First-principles data

r2SCAN gives CoRu(10-12) surface (#194) a work function of 4.6 eV.
r2SCAN gives Ag3VO4 (#218) a density of 6.41 g/cm³, an energy above competing phases of 33 meV/atom and a cohesive energy of 4.31 eV/atom.
r²SCANh gives InVO4 (Pca21) a calculated band gap of 2.8 eV.
AMSET (on r²SCAN's bands) predicts that MgZn3Se4 (I-42m) has a mobility of electrons in the cell of 331.5 cm²/(V s) and a mobility of holes in the cell of 30.6 cm²/(V s).
PBEsol+DMFT at 600 K with a fixed double counting gives Ti3Cr3GaGe2 (Pnma) a magnetic ions' share of the states at the poorer edge of the gap by DMFT, taken as 0 if there is no gap or a wide band sets it of 0.00 %.
r2SCAN predicts that CaNi5N4 (#115) has a density of 4.29 g/cm³, an energy above competing phases of 205 meV/atom, a cohesive energy of 4.48 eV/atom and a states at Fermi level of 0.56 per eV per atom.
a learned potential, on a structure that the potential relaxed and DFT didn't predicts that Ti5Te6 (#12) has a volume by a learned potential, on a structure that it relaxed and DFT didn't of 23.19 Å³ per atom, a formation energy by a learned potential, on a structure that it relaxed and DFT didn't of -0.656 eV per atom and an energy above rivals by a learned potential, on a structure that it relaxed and DFT didn't of 167 meV per atom.
r2SCAN predicts that Mn2NiAl3 (P4/mmm) has a formation energy of -0.4 eV per atom.
r²SCAN+rVV10 predicts that MoS (#62) has a calculated least direct gap of 0.09 eV.
r²SCAN+rVV10 predicts that ZrRuF8 (#123) has a net magnetic moment of 0.0 μB per atom.
r2SCAN predicts that ScHf3N5 (Cmcm) (no spin) has a density of 9.99 g/cm³ and a cohesive energy of 7.15 eV/atom.
r²SCAN+rVV10 predicts that Au2Sb (#11) has a net magnetic moment of 0.0 μB per atom.